Simulation summary

DFT-HSE06 gives interstitial H in a stack of amorphous HfO2 and amorphous SiO2 between TiN(001) electrodes with 1.7 more O per nm² (8.5 Å from the electrode's outer plane at interface 1 (with the amorphous HfO2) and 3.7 Å from the boundary between the oxides, in the amorphous HfO2, 8.6×10¹³ per cm²) (remark: one site in one model) a defect charge q for the Fermi level at that of the electrode of -1 e, a change in the electrode's Bader electron count caused by the defect of -0.41, a shortest interatomic distance from the H atom to a bonded neighbor, Hf of 1.880 Å and a charge state of the H atom by Bader charge partitioning of -0.53 e.